## HfCo2Si2 (I4/mmm), neutral Co monovacancy, μ_Co at the Co-rich limit
DFT-r2SCAN results
E_form: 1.29 eV

## Y3AlN (Pm-3m), neutral N monovacancy, μ_N at the N-rich limit
DFT-r2SCAN results
E_form: 5.00 eV